Simulation summary

ωB97M-V//ωB97X-D3(BJ) predicts that TeH⁺ formation via neutral loss of SiH3 from TeH(SiH3)⁺ in the gas phase (remark: not checked against measurements) has a reaction energy for dissociation at 0 K of 3.21 eV.